Calculated properties

According to DFT (r2SCAN), a Zn atom (bonded to 4 O; 3.47 Å from the defect) at an O vacancy (charge 0; the missing O was bonded to 1 Ga and 2 Zn; nearest metals Zn at 1.5 Å, Ga at 1.7 Å, Zn at 1.9 Å, Zn at 3.2 Å and Zn at 3.5 Å) in melt-quenched amorphous InGaZnO₄ (quench rate 3 K/ps) (remark: not checked against measurements; a learned potential made the glass; with the core hole its sign may differ) has an initial-state Zn 1s core-level shift (CLS) from the mean Zn binding energy in the defect-free film of 0.12 eV and an initial-state Zn 1s core-level binding energy shift relative to the same atom in the defect-free structure of -0.04 eV.